First-principles data

Au₂InSn (Pmmn, no. 59), initial space group Pmmn by RPA@r2SCAN (remark: doubtful: it includes the strain energy of another functional's geometry) => formation energy per atom -0.2 eV atom⁻¹
Cd₇STe₆ (R3m, no. 160), +0.5% (0001) biaxial strain by HSE06 hybrid DFT => strain along the (0001) plane normal -0.396 %
Cu₉InSn₂ (P6̄m2, no. 187), lattice parameters set to Ag₉InSn₂ values by DFT-LDA => calculated band gap 0.0 eV
CsGdSeS (P2/m, no. 10) by r2SCAN meta-GGA => VRH shear modulus G 24.02 GPa, Young's modulus (Voigt–Reuss–Hill average) 59.99 GPa, largest single-site spin moment (m_max) 7.011 Bohr magnetons, Poisson's ratio (Voigt–Reuss–Hill average) 0.249, isotropic aggregate V_P 3.694 km/s, transverse sound velocity v_t of the polycrystalline aggregate 2.136 km/s
Sr₂Rh₄CuSb₃ (P4̄m2, no. 115) by PBEsol+DMFT => maximum PM-phase persistent d-shell moment 0.104 Bohr magnetons, largest instantaneous d-shell magnetic moment 1.155 Bohr magnetons, quasiparticle mass renormalization 1.094
AgMg5 (I4/mcm) by HSE06 hybrid DFT => atomic volume 23 Å³ per atom
TaPt₇ (Fm3̄m, no. 225) by r2SCAN meta-GGA => atomic volume 16 Å³ per atom
Pd₂Zn₃ (P3̄m1, no. 164), +1% (0001) biaxial strain by SevenNet-0 (machine-learned potential) => atomic volume 17 Å³ per atom
CuAlOSe (P4/nmm, no. 129) by r2SCAN+rVV10 => a-axis lattice constant 3.512 angstrom, unit-cell edge length c 8.712 angstrom, volumetric mass density 5.734 g/cm³, average nearest-neighbour interatomic distance 2.208 angstrom, minimum first-shell distance around Al 1.930 angstrom, first-shell Al bond distance (max.) 1.930 angstrom
U₂Ni₃Al (P6₃/mmc, no. 194) by DFT (PBEsol) => second-order elastic constant C13 118.5 GPa, second-order elastic constant C33 282.3 GPa, second-order elastic constant C44 56.31 GPa, largest single-site spin moment (m_max) 0.809 Bohr magnetons, Poisson's ratio (Voigt–Reuss–Hill average) 0.336, isotropic aggregate V_P 4.214 km/s
WReS₂Te₂ (Cm, no. 8) by HSE06+D3(BJ) => DOS near E_F (about ±0.4 eV) 0.112 states/eV per atom
PtNi₄ (I4/m, no. 87), +1.6% (001) biaxial strain by MACE-MPA-0 (machine-learned potential) => atomic volume 12 Å³ per atom
Pb2B2SiO7 (P-421m) by SevenNet-0 (machine-learned potential) => second-order elastic constant C44 45.64 GPa, Poisson's ratio (Voigt–Reuss–Hill average) 0.307, isotropic aggregate V_P 5.575 km/s, transverse sound velocity v_t of the polycrystalline aggregate 2.944 km/s, Debye characteristic temperature from elastic data 429.2 K
VIr4Pd3 (I4/mmm) by r2SCAN meta-GGA => atomic volume 14 Å³ per atom
RhLi7 (Fm-3m) by PBEsol+SOC => DOS near E_F (about ±0.2 eV) 0.401 states/eV per atom
La₃B₂C₂N₂ (C2/m, no. 12), -1% (100) biaxial strain by r2SCAN meta-GGA => first-shell La bond distance (max.) 2.850 angstrom, strain along the (100) plane normal 0.527 %